Calculated properties

Compound	System	Theory	Remark	Result
amorphous HfO2 with 6.7 OH per nm²	reaction O-H* + GaMe3 → O-GaMe2* + CH4 (GaMe3 = trimethylgallium) at a full inhibitor layer of butanethiol (bound by BuSH + OH* → C4H9S* + H2O; 3.3 per nm²), 1.19 nm² cell, gas at 10 Pa	transition-state theory on ωB97M-V//r²SCAN+rVV10	not checked against measurements; one patch of a glass that a learned potential made; with estimated vibrations	Arrhenius activation energy of the reaction from the adsorbed state (250 °C) 1.23 eV; log10 of the rate constant of the reaction from the adsorbed state in s⁻¹ (250 °C) 1.3; log10 of the reverse rate constant in s⁻¹ (250 °C) -1.5; Arrhenius activation energy of desorption of the gaseous product (250 °C) 0.15 eV; log10 of the rate constant of desorption of the gaseous product in s⁻¹ (250 °C) 11.2; log10 of the reaction probability per collision (250 °C) -9.5
clean (111) surface of copper	reaction Hf(OiPr)4 → C12H27HfO4* + H* (by C-H scission; Hf(OiPr)4 = tetraisopropoxohafnium) at a full inhibitor layer of acetic acid (bound by AcOH → C2H3O2* + ½ H2; 6.7 per nm²), less one molecule per cell,, surface cell area 1.48 nm², p = 10 Pa	transition-state theory on optB88-vdW//r²SCAN+rVV10	not checked against measurements; the inhibitors move aside, over an unknown barrier; with estimated vibrations	Arrhenius activation energy of the reaction from the adsorbed state (250 °C) 0.70 eV; log10 of the rate constant of the reaction from the adsorbed state in s⁻¹ (250 °C) 5.8; log10 of the reverse rate constant in s⁻¹ (250 °C) 6.8; log10 of the reaction probability per collision (250 °C) -4.3